{"compound": "NiMnO2(OH)", "space_group": "Cmc21", "method": "r2SCAN+U and HSE06", "maximum polar-mode LO frequency ωLO [cm^-1]": 3030}
{"compound": "CaBr2·6H2O", "space_group": "P321, trigonal", "method": "r2SCAN and r2SCAN+rVV10", "maximum polar-mode LO frequency ωLO [cm^-1]": 3654}
{"compound": "BaMg(SeO4)2", "space_group": "R-3, rhombohedral", "method": "r2SCAN", "maximum polar-mode LO frequency ωLO [cm^-1]": 934}
{"compound": "LuYO2(O2)", "space_group": "Cm, monoclinic", "method": "r2SCAN", "maximum polar-mode LO frequency ωLO [cm^-1]": 909}
{"compound": "mullite-type Bi2Fe4O9", "method": "PBEsol+U", "maximum polar-mode LO frequency ωLO [cm^-1]": 822}
{"compound": "potassium neodymium tetraphosphate (KNdP4O12)", "space_group": "P21, monoclinic", "method": "r2SCAN", "maximum polar-mode LO frequency ωLO [cm^-1]": 1330}
{"compound": "monoclinic nickel diphosphide", "method": "r2SCAN", "maximum polar-mode LO frequency ωLO [cm^-1]": 424}
{"compound": "In2GeTe6", "space_group": "C2/c, monoclinic", "method": "r2SCAN and r2SCAN+rVV10", "maximum polar-mode LO frequency ωLO [cm^-1]": 242}